crystal & case & functional & remark & result \\
\hline
F-covered ZrN(100) at a coverage of 1.2 F atoms/nm², starting from the clean surface & reaction 1/2 F2(g) → F(surface), 0.84 nm² slab cell & r2SCAN+rVV10 & not checked against measurements & mean reaction energy (from zero up to this coverage) -5.27 eV \\
clean p(2×2)-reconstructed Si(100) surface with asymmetric (buckled) dimers after uptake of 13.5 N atoms/nm² & reaction N(g) → N(surface), 1.18 nm² slab cell & rev-vdW-DF2//r2SCAN+rVV10 & r2SCAN+rVV10 missed its lab check on metals; a rebuilt layer, which a real surface needn't reach & mean reaction energy (from zero up to this coverage) -6.68 eV \\
Ge(100)-(2×1), with one H on each dimer atom, after replacing 1.6 H per nm² by Cl & reaction H(surface) + HCl(g) → Cl(surface) + H2(g), 1.28 nm² cell & HSE06//r2SCAN+rVV10 & r2SCAN+rVV10 missed its lab check on metals & mean reaction energy (from zero up to this coverage) -0.52 eV; mean reaction energy (from 0.8 per nm² up to this coverage) -0.53 eV \\
initially bare 4H-SiC(11-20) after adsorption of 7.5 O per nm² & reaction 1/2 O2(g) → O(surface), 1.07 nm² slab cell & rev-vdW-DF2//r2SCAN+rVV10 & r2SCAN+rVV10 missed its lab check on metals; a rebuilt layer, which a real surface needn't reach & mean reaction energy (from zero up to this coverage) -4.28 eV; mean reaction energy (from 3.7 per nm² up to this coverage) -4.53 eV \\
bare ZrO2(001) (monoclinic, rearranged, 2.8 O replaced per nm², 2 Cl added per O removed) & reaction O(surface) + Cl2(g) → 2 Cl(surface) + 1/2 O2(g), 1.07 nm² slab cell & HSE06//r2SCAN+rVV10 & not checked against measurements; a rebuilt layer, which a real surface needn't reach & mean reaction energy (from zero up to this coverage) -0.95 eV \\
AlN(10-10), with one NH2 on each top Al and one H on each top N, after replacing 1.1 NH2 per nm² by Br & reaction NH2(surface) + 1/2 Br2(g) → Br(surface) + 1/2 N2(g) + H2(g), 0.93 nm² cell & HSE06//r2SCAN+rVV10 & not checked against measurements & mean reaction energy (from zero up to this coverage) -0.39 eV \\
GaN (10-10) slab with every top Ga bonded to one F and every top N to one H, after 6.1 N/nm² were exchanged, each N for 3 F & reaction N(surface) + 3 HF(g) → 3 F(surface) + NH3(g), 0.99 nm² slab cell & r2SCAN+rVV10 & not checked against measurements & mean reaction energy (from zero up to this coverage) -2.04 eV; mean reaction energy (from 4.1 per nm² up to this coverage) -2.56 eV \\
initially bare Nb(110), after adsorbing 19.6 H per nm² & reaction 1/2 H2(g) → H(surface), 0.92 nm² cell & rev-vdW-DF2//r2SCAN+rVV10 & r2SCAN+rVV10 missed its lab check & mean reaction energy (from zero up to this coverage) -0.76 eV; mean reaction energy (from 13.0 per nm² up to this coverage) -0.44 eV \\